DFT results

DFT (PBEsol) gives the band of the Al-N stretch of NH bonded to Al and N (mixed with the skeletal bend at NH2 bonded to Al and N; one mode per cell) at the reacting site after the step N2H4(g) → N2H3* + H* (at two bonded surface atoms (bare Al and bare N)) on clean AlN(10-10) (1.2 nm² cell) (remark: the product may have lower forms) a harmonic vibrational frequency of 646 cm⁻¹.

HSE06 at r2SCAN's lattice predicts that a C–Sb defect pair (C_Si–Sb_Si) in c-silicon (charge -1, Cs but nearly C3v symmetry, local vibrational mode: the highest of 2) has a harmonic vibrational frequency (64-site supercell, single k-point) of 804 cm⁻¹.

rev-vdW-DF2 gives the band of the scissor of NH2 bonded to Si (6 modes per cell) at the reacting site after the step N-MoF5* + N2H4 → N-MoF4(NHNH2)* + HF (earlier: MoF6 binds at N-H and loses F as HF; one surface proton had also moved) on (0001) face of beta-Si3N4 carrying 6.0 NH2 sites and 6.0 NH sites per nm² (1.5 nm² surface cell) (remark: such values missed their lab check in r2SCAN+rVV10; the product may have lower forms) an intensity-weighted band center in the harmonic approximation of 1527 cm⁻¹.

ωB97X-D3(BJ) predicts that gaseous AsOI2⁻ (singlet, anion of: diiodooxoarsenic) has a vibrational wavenumber in the harmonic approximation (mode 1 out of 6, lowest first) of 57 cm⁻¹, a vibrational wavenumber in the harmonic approximation (mode 2 out of 6, lowest first) of 140 cm⁻¹, a vibrational wavenumber in the harmonic approximation (mode 3 out of 6, lowest first) of 164 cm⁻¹, a vibrational wavenumber in the harmonic approximation (mode 4 out of 6, lowest first) of 230 cm⁻¹, a vibrational wavenumber in the harmonic approximation (mode 5 out of 6, lowest first) of 238 cm⁻¹ and a vibrational wavenumber in the harmonic approximation (mode 6 out of 6, lowest first) of 994 cm⁻¹.

r2SCAN+rVV10 predicts that the band of the Hf-N stretch of N bonded to two C and Hf (mixed with the rock of CH3 bonded to N; the 2nd highest in wavenumber of 3 such; one mode per cell) at the reacting site after the step O-H* + Hf(NEtMe)4 → O-Hf(NEtMe)3* + HNEtMe on amorphous SiO2 with 4.1 OH per nm² (1.5 nm² cell) (remark: such values missed their lab check in r2SCAN+rVV10; one small patch, and a learned potential made the glass; the product may have lower forms) has a harmonic vibrational frequency of 534 cm⁻¹ and a harmonic wavenumber after deuteration (H → D) of 481 cm⁻¹.

r2SCAN+rVV10 predicts that the band of the bend of SiH bonded to Cl and two Ge (the higher in wavenumber of 2 such; one mode per cell) at the reacting site before the step Cl* + H* → HCl(g) (with both atoms from the first of two neighbouring top atoms that aren't dimerised (SiH-Cl and SiH-H); each site atom also has an outer H) on otherwise H-covered Ge(001)-2×1, with its top layer of Si (2.6 nm² surface cell) has a harmonic vibrational frequency of 762 cm⁻¹ and a harmonic wavenumber after deuteration (H → D) of 561 cm⁻¹.

PBEsol at r2SCAN's lattice gives Mg replacing Si in 4H-silicon carbide (4H polytype, charge -2, C3v symmetry, local vibrational mode: the 2nd highest of 4, mostly of atoms other than the defect's Mg, 2-fold degenerate, in a phonon gap) (remark: its lab check passed, but had no case like this) a harmonic frequency of 692 cm⁻¹.

DFT (PBEsol) gives the band of the skeletal bend at CH bonded to two C (mixed with the skeletal bend at C bonded to two C and N; the 2nd highest in wavenumber of 3 such; 2 modes per cell) at the reacting site after the step OH* + aniline → NHPh* + H2O on hydroxylated (-111)-oriented monoclinic HfO2 surface with 2.3 × 10¹⁴ terminal and 2.3 × 10¹⁴ bridging OH per cm² (1.3 nm² surface cell) (remark: such values missed their lab check in r2SCAN+rVV10; the product may have lower forms) an intensity-weighted band center in the harmonic approximation of 593 cm⁻¹.

rev-vdW-DF2 predicts that the band of the rock of CH3 bonded to Si (the 2nd highest in wavenumber of 3 such; 2 modes per cell) at the reacting site after the step O-H* + SiMe3(NMe2) → O-SiMe3* + HNMe2 on hydroxylated α-Al2O3(0001) slab bearing 15.3 bridging OH per square nanometer of surface (1.4 nm² surface cell) (remark: such values missed their lab check in r2SCAN+rVV10; the product may have lower forms) has an intensity-weighted band center in the harmonic approximation of 740 cm⁻¹.

DFT (r2SCAN) gives a N–vacancy defect pair (N_O–V_In) in IGZO (P2/m) (Ga and Zn ordered in rows, charge +4, C1 symmetry, local vibrational mode: the 2nd highest of 5) (remark: its lab check passed, but had no case like this; the structure may be metastable in r2SCAN) a harmonic frequency of 1274 cm⁻¹ and a harmonic vibrational frequency with the defect's ¹⁴N replaced by ¹⁵N of 1250 cm⁻¹.

rev-vdW-DF2 predicts that the band of the torsion of CH3 bonded to three Ru (one mode per cell) at the reacting site before the step Me* + H* → CH4 (earlier: CH4 dissociates at a bond to H) on Ru(0001) with no preadsorbed species (1.0 nm² surface cell) (remark: such values missed their lab check in r2SCAN+rVV10) has a harmonic vibrational frequency of 467 cm⁻¹.

PBEsol at r2SCAN's lattice gives Si on Ga's site next to interstitial H in beta-Ga2O3 (C2/m) (charge 0, at a 4-fold site of Ga, C1 symmetry, local vibrational mode: the highest of 5, mainly a stretch of Si-H) (remark: rough, as the stretch pulls hard on its neighbours) a harmonic frequency of 1831 cm⁻¹.

ωB97X-D3(BJ) predicts that gaseous SiO2 (name: silicon dioxide) has a vibrational wavenumber in the harmonic approximation (mode 1 out of 4, lowest first) of 311 cm⁻¹, a vibrational wavenumber in the harmonic approximation (mode 2 out of 4, lowest first) of 311 cm⁻¹, a vibrational wavenumber in the harmonic approximation (mode 3 out of 4, lowest first) of 1028 cm⁻¹ and a vibrational wavenumber in the harmonic approximation (mode 4 out of 4, lowest first) of 1481 cm⁻¹.

PBEsol at r2SCAN's lattice gives a vacancy of N next to interstitial H in Si2N2O (Cmc21) (charge -2, C1 symmetry, local vibrational mode: the only one, mainly a stretch of Si-H) a harmonic frequency of 1721 cm⁻¹.

ωB97X-D3(BJ) predicts that gaseous AuBr2⁺ (singlet, rearranged, cation of: gold dibromide) (remark: a ground state's spin is unsure; the ion may have a lower form) has a vibrational wavenumber in the harmonic approximation (mode 1 out of 3, lowest first) of 61 cm⁻¹, a vibrational wavenumber in the harmonic approximation (mode 2 out of 3, lowest first) of 200 cm⁻¹ and a vibrational wavenumber in the harmonic approximation (mode 3 out of 3, lowest first) of 334 cm⁻¹.

PBEsol at r2SCAN's lattice predicts that a F–H defect pair (F_N–H_i) in wurtzite gallium nitride (P63mc) (charge +1, C1 symmetry, local vibrational mode: the 3rd highest of 4) has a harmonic vibrational frequency (72-site supercell, single k-point) of 767 cm⁻¹.

r2SCAN+rVV10 gives the band of the Ge-H stretch of GeH bonded to Ge and two Si (one mode per cell) at the reacting site after the step Si-H* + Hf(NMe2)4 → Si-Hf(NMe2)3* + HNMe2 on H-saturated Si0.5Ge0.5(100)-(2×1) with one H per dimerized surface atom (1.2 nm² surface cell) (remark: one random arrangement of the alloy; the product may have lower forms) a harmonic vibrational frequency of 2050 cm⁻¹, a ν_anh (Morse estimate) of 1971 cm⁻¹ and a harmonic wavenumber after deuteration (H → D) of 1459 cm⁻¹.

PBEsol at r2SCAN's lattice predicts that N on O's site next to a vacancy of O in wurtzite ZnO (P63mc) (charge -1, Cs symmetry, local vibrational mode: the 2nd highest of 3, mainly a stretch of Zn-N) (remark: its lab check passed, but had no case like this) has a harmonic frequency of 619 cm⁻¹.

ωB97X-D3(BJ) gives gaseous ZrH2Cl⁻ (triplet, anion of: chlorodihydridozirconium) (remark: a ground state's spin is unsure) a vibrational wavenumber in the harmonic approximation (mode 1 out of 6, lowest first) of 133 cm⁻¹, a vibrational wavenumber in the harmonic approximation (mode 2 out of 6, lowest first) of 227 cm⁻¹, a vibrational wavenumber in the harmonic approximation (mode 3 out of 6, lowest first) of 307 cm⁻¹, a vibrational wavenumber in the harmonic approximation (mode 4 out of 6, lowest first) of 485 cm⁻¹, a vibrational wavenumber in the harmonic approximation (mode 5 out of 6, lowest first) of 1305 cm⁻¹ and a vibrational wavenumber in the harmonic approximation (mode 6 out of 6, lowest first) of 1416 cm⁻¹.

PBEsol at r2SCAN's lattice predicts that a H interstitial defect in carbon (Fd-3m) (charge +1, C1 but nearly C2 symmetry, local vibrational mode: the 2nd highest of 2) has a harmonic vibrational frequency (96-site supercell, single k-point) of 1958 cm⁻¹.